First-principles data

r²SCAN gives MoNiV [No. 129] a V/N of 13.1 A^3/atom.
r²SCAN predicts that Fe3Mo6N2Rh [No. 4] has a Mo 4d partial density of states at the Fermi level per eV per Mo atom of 0.70, a Fe 3d partial density of states at the Fermi level per eV per Fe atom of 0.78, a Rh 4d partial density of states at the Fermi level per eV per Rh atom of 0.54 and a N 2p partial density of states at the Fermi level per eV per N atom of 0.10.
r²SCAN+rVV10 predicts that C18H26Cl2N2 [P-1] has a mean Bader effective charge QB of C of 0.12 e, a mean Bader effective charge QB of H of 0.08 e, a mean Bader effective charge QB of N of -1.37 e and a mean Bader effective charge QB of Cl of -0.78 e.
r²SCAN predicts that Ti3Se [I-4] has an enthalpy of formation of -0.70 eV atom⁻¹.
r²SCAN predicts that Au13Al5 [C2/m] has an Au 5d partial density of states at the Fermi level per eV per Au atom of 0.080 and an Al 3p partial density of states at the Fermi level per eV per Al atom of 0.33.
r²SCAN gives Sr3LaRh8 [R3m] a nearest-neighbour Rh–Rh distance of 2.70 Å, a nearest-neighbour Sr–Rh distance of 3.15 Å and a nearest-neighbour La–Rh distance of 3.16 Å.
r²SCAN predicts that PdAg2Au6 [C2/m] has an unscreened free-electron (Drude) plasma energy of 6.89 eV, a minimum unscreened plasma energy over polarizations of 6.36 eV, a plasmonic figure of merit −ε′/ε″ at 633 nm of 0.78, a solar absorptance of an opaque sample of 28 %, a luminous transmittance of a 10 nm thick film of 37 % and a width of the hyperbolic frequency range of 0.00 eV.
r²SCAN predicts that Co7Sc3Zn2 [No. 166] has a net magnetization of 0.75 Bohr magnetons per atom.